Calculations on rhombohedral InBiS2 in R-3m with r2SCAN+D3(BJ) yield a density of states within about 0.2 eV of the Fermi level of 0.132 states/eV per atom.
Calculations on orthorhombic YPtMn in Pmma with DFT-PBEsol (remark: not the ground state) yield a density of states within about 0.2 eV of the Fermi level of 0.766 states/eV per atom, a spin polarisation near the Fermi level of -32.50 %, a shear modulus (Hill average) of 41.89 GPa, a Young's modulus (Hill average) of 112.0 GPa, a largest spin moment on one atom of 1.503 μB and a Poisson's ratio (Hill average) of 0.337.
Calculations on TiFeNiGa in F-43m with DFT-PBEsol (remark: not the ground state) yield a density of states within about 0.2 eV of the Fermi level of 0.700 states/eV per atom, a mean Fermi velocity of 2.572 10⁵ m/s, a spin polarisation near the Fermi level of 18.80 %, a shear modulus (Hill average) of 66.12 GPa, a Young's modulus (Hill average) of 177.6 GPa and an elastic constant C11 of 227.4 GPa.
Calculations on PtS2F2 in C2/m (at 4.5 GPa) with N12-SX yield a density of states within about 0.2 eV of the Fermi level of 0.259 states/eV per atom.
With hybrid DFT (HSE06), we obtain for cubic Pd3Cd in Pm-3m (lattice fixed to that of Pd3In) a density of states within about 0.2 eV of the Fermi level of 0.548 states/eV per atom.
Calculations on monoclinic Co2PdPt2 in C2/m with optPBE-vdW yield a density of states within about 0.2 eV of the Fermi level of 1.056 states/eV per atom, a spin polarisation near the Fermi level of -58.78 % and a largest spin moment on one atom of 1.863 μB.
Calculations on Mo5Ir in Amm2 with DFT (r2SCAN) yield a density of states within about 0.2 eV of the Fermi level of 1.055 states/eV per atom.
Calculations on hexagonal HfMnC in P-62m with revTPSS yield a density of states within about 0.2 eV of the Fermi level of 0.470 states/eV per atom.